LDA gives InAuO [P-42m] (remark: doubtful: it includes the strain energy of another functional's geometry) a formation energy of -0.24 eV per atom.
PBE+U predicts that Co1 La4 Na1 O8 [Cmmm, No. 65] has a formation energy of -3.12 eV per atom.
MACE-MPA-0 (machine-learned potential) predicts that ordered Sc₀.₄In₀.₂Al₀.₄N [R3̄m, No. 166] has a formation energy of -1.13 eV per atom.
GGA-PBEsol predicts that Hf2 N4 Nb1 Zr1 [Cmmm, No. 65] has a formation energy of -1.74 eV per atom.
LAK predicts that ordered W₀.₂₅Mo₀.₇₅Te₂ [Imm2, No. 44] (remark: doubtful: it includes the strain energy of another functional's geometry) has a formation energy of -0.15 eV per atom.
GGA-PBEsol gives wurtzite mercury telluride (started as wurtzite) a formation energy of -0.14 eV per atom. In experiments on HgTe (F-43m), the formation enthalpy is -33.9 kJ/mol (298 K).
GGA-PBEsol gives As1 Ga3 P1 Sb1 [Cm, No. 8] a formation energy of -0.25 eV per atom.
PBE+U gives B3 Fe17 Gd2 [R3̄m, No. 166] a formation energy of -0.07 eV per atom.
GGA-PBEsol gives AgGaSTe [R3m] a formation energy of -0.19 eV per atom.
PET-OMat-S (machine-learned potential) predicts that Au6 Ga1 Si2 [P6̄2m, No. 189] has a formation energy of 0.07 eV per atom.
optB88-vdW predicts that SrNiMnAs2 [I-4m2] (remark: doubtful: it includes the strain energy of another functional's geometry) has a formation energy of -0.64 eV per atom.
GGA-PBE predicts that Ag1 Al1 S1 Se1 [I2₁2₁2₁, No. 24] has a formation energy of -0.69 eV per atom.
GGA-PBEsol gives O4 Sn1 Zn3 [P3m1, No. 156] a formation energy of -1.32 eV per atom.
GGA-PBE predicts that Sn5Ge2Si3 [R3m] has a formation energy of 0.12 eV per atom.
optB88-vdW predicts that Au3Na5O4 [I4/mmm] has a formation energy of -1.09 eV per atom.
LDA gives HfReS2Se2 [P-6m2] a formation energy of -0.73 eV per atom.